Computed values

r2SCAN meta-GGA gives the 13 O atoms (those within 4 Å of the defect) at an O vacancy (charge 0; the missing O was bonded to 4 Ga; nearest metals Ga at 1.5 Å, Ga at 2.0 Å, Ga at 2.3 Å, Ga at 2.4 Å and Ga at 3.3 Å) in amorphous ternary oxide containing indium and gallium in a mole ratio of 1 to 5 (remark: not checked against measurements; a learned potential made the glass) a mean initial-state O 1s binding-energy shift (relative to the same atoms without the defect) of -0.02 eV.

r2SCAN meta-GGA gives the 11 non-hydroxyl O atoms (those within 4 Å of the defect) at interstitial H (charge +1; as a hydroxyl; nearest metals In at 2.7 Å, In at 2.7 Å, In at 2.7 Å, In at 3.2 Å and In at 3.8 Å) in amorphous In2O3 (remark: not checked against measurements; a learned potential made the glass; the structure isn't a minimum in HSE06; without the cell's charged background, about 0.2 eV higher per unit of positive charge) a mean initial-state O 1s binding-energy shift (relative to the same atoms without the defect) of 0.12 eV.

r2SCAN meta-GGA predicts that the 12 non-hydroxyl O atoms (those within 4 Å of the defect) at interstitial H (charge -1; as a hydroxyl; nearest metals Zn at 2.5 Å, Zn at 2.5 Å, Zn at 2.7 Å, Ga at 2.8 Å and In at 3.1 Å) in amorphous In-Ga-Zn oxide (In:Ga:Zn = 1:1:2) (remark: not checked against measurements; a learned potential made the glass; it may ionize in a larger cell; metals trap two of the electrons, and in HSE06 such forms are almost never as stable as charge +1; includes a lasting rearrangement of the glass; without the cell's charged background, about 0.2 eV higher per unit of positive charge) has a mean initial-state O 1s binding-energy shift (relative to the same atoms without the defect) of -0.19 eV.

r2SCAN meta-GGA predicts that the 12 O atoms (those within 4 Å of the defect) at an O vacancy holding one H (charge +1; as H on metal; the missing O was bonded to 3 In; nearest metals In at 2.0 Å, In at 2.3 Å, In at 2.4 Å, In at 3.1 Å and In at 3.2 Å) in amorphous ternary oxide containing indium and zinc in a mole ratio of 2 to 1 (remark: not checked against measurements; a learned potential made the glass; the structure isn't a minimum in HSE06; without the cell's charged background, about 0.2 eV higher per unit of positive charge) has a mean initial-state O 1s binding-energy shift (relative to the same atoms without the defect) of 0.13 eV.

r2SCAN meta-GGA gives the 13 O atoms (those within 4 Å of the defect) at an O vacancy (charge 0; the missing O was bonded to 1 Ga and 3 Zn; nearest metals Zn at 1.6 Å, Zn at 1.6 Å, Zn at 1.9 Å, Ga at 2.2 Å and Ga at 3.2 Å) in amorphous ternary oxide containing gallium and zinc in a mole ratio of 1 to 1 (remark: not checked against measurements; a learned potential made the glass) a mean initial-state O 1s binding-energy shift (relative to the same atoms without the defect) of 0.01 eV.

r2SCAN meta-GGA predicts that the 12 O atoms (those within 4 Å of the defect) at an O vacancy (charge 0; the missing O was bonded to 4 Zn; nearest metals Zn at 1.6 Å, Zn at 1.7 Å, Zn at 1.9 Å, Zn at 2.4 Å and Zn at 3.1 Å) in amorphous Ga-Zn oxide (Ga:Zn = 1:5) (remark: not checked against measurements; a learned potential made the glass) has a mean initial-state O 1s binding-energy shift (relative to the same atoms without the defect) of -0.18 eV.

r2SCAN meta-GGA predicts that the 14 O atoms (those within 4 Å of the defect) at an O vacancy holding one H (charge -1; as H on metal; the missing O was bonded to 2 In and 2 Ga; nearest metals In at 1.6 Å, In at 2.0 Å, Ga at 2.2 Å, Ga at 3.0 Å and Ga at 3.3 Å) in amorphous ternary oxide containing indium and gallium in a mole ratio of 2 to 1 (remark: not checked against measurements; a learned potential made the glass; it may ionize in a larger cell; metals trap two of the electrons, and in HSE06 such forms are almost never as stable as charge +1; includes a lasting rearrangement of the glass; without the cell's charged background, about 0.2 eV higher per unit of positive charge) has a mean initial-state O 1s binding-energy shift (relative to the same atoms without the defect) of -0.14 eV.

r2SCAN meta-GGA gives the 12 O atoms (those within 4 Å of the defect) at interstitial H (charge -1; as H on metal; nearest metals In at 1.8 Å, Ga at 2.1 Å, In at 2.7 Å, In at 2.9 Å and In at 3.3 Å) in amorphous ternary oxide containing indium and gallium in a mole ratio of 3 to 1 (remark: not checked against measurements; a learned potential made the glass; usually not the lowest form at this charge; without the cell's charged background, about 0.2 eV higher per unit of positive charge) a mean initial-state O 1s binding-energy shift (relative to the same atoms without the defect) of -0.14 eV.

r2SCAN meta-GGA predicts that the 10 O atoms (those within 4 Å of the defect) at an O vacancy (charge +2; the missing O was bonded to 3 In and 1 Zn; nearest metals In at 2.2 Å, Zn at 2.4 Å, In at 2.4 Å, In at 2.5 Å and Zn at 2.8 Å) in amorphous In-Ga-Zn oxide (In:Ga:Zn = 2:1:3) (remark: not checked against measurements; a learned potential made the glass; without the cell's charged background, about 0.2 eV higher per unit of positive charge) has a mean initial-state O 1s binding-energy shift (relative to the same atoms without the defect) of 0.31 eV.

r2SCAN meta-GGA gives the 16 O atoms (those within 4 Å of the defect) at an O vacancy with one H 2.1 Å away (charge -1; as H on metal; the missing O was bonded to 3 In; the metals nearest to the vacant site are In at 1.8 Å, In at 2.1 Å, In at 2.5 Å, In at 3.7 Å and In at 3.7 Å) in amorphous In-Ga-Zn-O (In:Ga:Zn = 3:1:2) (remark: not checked against measurements; a learned potential made the glass; the structure isn't a minimum in HSE06; it may ionize in a larger cell; metals trap two of the electrons, and in HSE06 such forms are almost never as stable as charge +1; without the cell's charged background, about 0.2 eV higher per unit of positive charge) a mean initial-state O 1s binding-energy shift (relative to the same atoms without the defect) of -0.03 eV.

r2SCAN meta-GGA gives the 12 O atoms (those within 4 Å of the defect) at an O vacancy holding one H (charge +1; as H on metal; the missing O was bonded to 1 Ga and 3 Zn; nearest metals Ga at 1.8 Å, Zn at 2.0 Å, Zn at 2.3 Å, Zn at 2.8 Å and Ga at 3.4 Å) in amorphous In-Ga-Zn-O (In:Ga:Zn = 1:3:6) (remark: not checked against measurements; a learned potential made the glass; without the cell's charged background, about 0.2 eV higher per unit of positive charge) a mean initial-state O 1s binding-energy shift (relative to the same atoms without the defect) of 0.11 eV.

r2SCAN meta-GGA predicts that the 11 non-hydroxyl O atoms (those within 4 Å of the defect) at interstitial H (charge -1; as a hydroxyl; nearest metals In at 2.3 Å, Zn at 2.3 Å, Zn at 2.6 Å, In at 2.7 Å and In at 2.8 Å) in amorphous In-Ga-Zn-O (In:Ga:Zn = 3:1:1) (remark: not checked against measurements; a learned potential made the glass; it may ionize in a larger cell; metals trap two of the electrons, and in HSE06 such forms are almost never as stable as charge +1; without the cell's charged background, about 0.2 eV higher per unit of positive charge) has a mean initial-state O 1s binding-energy shift (relative to the same atoms without the defect) of -0.07 eV.

r2SCAN meta-GGA predicts that the 96 O atoms in amorphous In-Ga-Zn-O (In:Ga:Zn = 5:1:3) (no defects, quench #5) (remark: not checked against measurements; a learned potential made the glass) has a mean initial-state O 1s binding-energy shift (of the 8 bonded to 2 In and 1 Ga, relative to the mean of all) of 0.01 eV, a mean initial-state O 1s binding-energy shift (of the 3 bonded to 2 In, 1 Ga and 1 Zn, relative to the mean of all) of 0.35 eV, a mean initial-state O 1s binding-energy shift (of the 7 bonded to 2 In and 1 Zn, relative to the mean of all) of -0.39 eV, a mean initial-state O 1s binding-energy shift (of the 18 bonded to 2 In and 2 Zn, relative to the mean of all) of -0.04 eV, a mean initial-state O 1s binding-energy shift (of the 3 bonded to 3 In, relative to the mean of all) of -0.22 eV and a mean initial-state O 1s binding-energy shift (of the 17 bonded to 3 In and 1 Zn, relative to the mean of all) of 0.09 eV.

r2SCAN meta-GGA gives the 11 O atoms (those within 4 Å of the defect) at an O vacancy (charge +2; the missing O was bonded to 1 In and 2 Zn; nearest metals In at 2.2 Å, Zn at 2.7 Å, Zn at 2.8 Å, Zn at 2.8 Å and Zn at 3.0 Å) in amorphous In-Ga-Zn-O (In:Ga:Zn = 5:1:6) (remark: not checked against measurements; a learned potential made the glass; includes a lasting rearrangement of the glass; without the cell's charged background, about 0.2 eV higher per unit of positive charge) a mean initial-state O 1s binding-energy shift (relative to the same atoms without the defect) of 0.03 eV.

r2SCAN meta-GGA predicts that the 19 O atoms (those within 4 Å of the defect) at an O vacancy with one H 3.2 Å away (charge -1; as H on metal; the missing O was bonded to 1 In, 1 Ga and 2 Zn; the metals nearest to the vacant site are Ga at 1.5 Å, In at 1.9 Å, Zn at 2.2 Å, In at 3.0 Å and In at 3.6 Å) in amorphous In-Ga-Zn-O (In:Ga:Zn = 2:1:2) (remark: not checked against measurements; a learned potential made the glass; metals trap two of the electrons, and in HSE06 such forms are almost never as stable as charge +1; without the cell's charged background, about 0.2 eV higher per unit of positive charge) has a mean initial-state O 1s binding-energy shift (relative to the same atoms without the defect) of -0.12 eV.

r2SCAN meta-GGA predicts that the 15 O atoms (those within 4 Å of the defect) at an O vacancy with one H 2.2 Å away (charge -1; as H on metal; the missing O was bonded to 2 In and 1 Zn; the metals nearest to the vacant site are Zn at 1.7 Å, In at 1.7 Å, In at 1.9 Å, Zn at 3.1 Å and Zn at 3.5 Å) in amorphous ternary oxide containing indium and zinc in a mole ratio of 1 to 1 (remark: not checked against measurements; a learned potential made the glass; it may ionize in a larger cell; metals trap two of the electrons, and in HSE06 such forms are almost never as stable as charge +1; without the cell's charged background, about 0.2 eV higher per unit of positive charge) has a mean initial-state O 1s binding-energy shift (relative to the same atoms without the defect) of -0.10 eV.